| Crystal | Symmetry | System | Method | Remark | Smallest-magnitude principal value of the ⁷⁵As hyperfine tensor [MHz] | Principal HFCC A(⁷⁵As), intermediate in magnitude [MHz] | ⁷⁵As principal hyperfine coupling constant of largest magnitude [MHz] |
|---|---|---|---|---|---|---|---|
| zinc-blende GaAs | F-43m | Se on As's site next to a vacancy of Ga, charge 0, spin 1, about Cs symmetry, nucleus: As with 4 Ga at 2.45 to 2.48 Å, 4.09 Å from the atom with the most spin, mean of 2 alike | HSE | the ground state is unsure; the isotropic part lacks core polarization; in a test radical the isotropic part was over 25% off the all-electron value | 5.40 | 5.97 | 31.2 |